First-principles data

DFT-r2SCAN run on Fe₆N [C2/m, #12] finished: density = 7.48 g/cm³, energy relative to the most stable decomposition products = 43 meV/atom, cohesive energy = 4.71 eV per atom, total density of states (TDOS) at EF = 0.45 per eV per atom
r2SCAN+rVV10 run on AgAuSe₃ [P2₁/m, #11] finished: density = 7.30 g/cm³, energy relative to the most stable decomposition products = 112 meV/atom, cohesive energy = 3.01 eV per atom, total density of states (TDOS) at EF = 0.37 per eV per atom